DFT results

r2SCAN meta-GGA gives monoclinic ordered CaAuIn1.5Ga0.5 in No. 8 a first-neighbor distance r(Au–Ga) of 2.71 angstrom, a first-neighbor distance r(Au–In) of 2.82 angstrom and a first-neighbor distance r(Ca–Au) of 3.04 angstrom.
r2SCAN meta-GGA predicts that monoclinic barium indium niobium oxide (BaInNbO5) in No. 15 has a first-neighbor distance r(Nb–O) of 1.98 angstrom, a first-neighbor distance r(In–O) of 2.04 angstrom and a first-neighbor distance r(Ba–O) of 2.70 angstrom.
r2SCAN meta-GGA gives monoclinic TaFe2Pt8 intermetallic in No. 12 a first-neighbor distance r(Fe–Pt) of 2.61 angstrom, a shortest Pt–Pt bond length of 2.72 angstrom and a first-neighbor distance r(Ta–Pt) of 2.75 angstrom.
r2SCAN meta-GGA predicts that cubic lithium scandium sulfide (LiSc5S8) in No. 216 has a first-neighbor distance r(Li–S) of 2.45 angstrom and a first-neighbor distance r(Sc–S) of 2.46 angstrom.